VSn4Te10 (P-3m1), -2% uniaxial deformation along [11-20] / HSE06+D3(BJ) / net magnetization: 0.12 μB/atom
Hf3FeCu (Fmmm) / GGA-PBEsol / average DOS within approximately ±0.2 eV of the Fermi level: 0.899 states/eV per atom
ScCu4P2 (P4_2/mnm) / GGA-PBEsol / average DOS within approximately ±0.4 eV of the Fermi level: 0.289 states/eV per atom
Fe12Mn3Ni (Pm-3m) / r²SCAN / average volume per atom: 12.3 Å³/atom
M-type LuTaO4, (100) plane strained biaxially by +2% / GGA-PBEsol (remark: doubtful) / electron effective mass m*: 1.49 mₑ
C26H16S2 (P2/c) / HLE16 / calculated band gap: 2.60 eV
CaCu2Se4 (I4_1/a), at 1 GPa / GGA-PBEsol / reflectivity at 589 nm: 52.02 % / n at 589 nm: 1.756 / extinction coefficient κ (λ = 589 nm): 2.655 / n at 193 nm: 1.681 / extinction coefficient κ (λ = 193 nm): 1.579
Sc6InBAl4N12 (Cm) / HSE / calculated band gap: 3.12 eV
C3H6Cl6Si3 (P-1), at 1 GPa / r²SCAN+D3(BJ) / maximum distance from Si to its first-shell neighbors: 2.063 Å / volume change: -8.337 %
IrCu4Ag (P3m1), +2% uniaxial deformation along [11-20] / HISS (remark: doubtful: the average over energy may be far from the value at the Fermi level itself, and can even change the other way) / average DOS within approximately ±0.2 eV of the Fermi level: 0.344 states/eV per atom
VTaSe4 (P2/c) / HSE (remark: doubtful: the cells may be in different spin or electronic states, so their differences needn't come from the stated change) / average DOS within approximately ±0.4 eV of the Fermi level: 0.146 states/eV per atom
InSe (C2/m), +2% uniaxial deformation along [100] / rVV10 (remark: doubtful: it relaxed to a cell whose proportions differ from the given one's by over 8%) / calculated direct gap Eg,dir: 0.849 eV [experiment: unstrained InSe (rhombohedral, R3m): smallest direct gap 1.35 eV]
NdRh2Cd (Pmma) / PBEsol+DMFT (remark: 4f levels left out) / calculated band gap: 0.00 eV
C10H4Br2N4S4 (P2_1/c) / rVV10 / harmonic mean of the directional hole effective masses: 1.169 mₑ
Ag2CuPbSe4 (I-4) / optB88-vdW (remark: doubtful: it includes the strain energy of another functional's geometry) / heat of formation: -0.08 eV per atom
ZrVMo2N4 (P-1) / r²SCAN / average volume per atom: 10.2 Å³/atom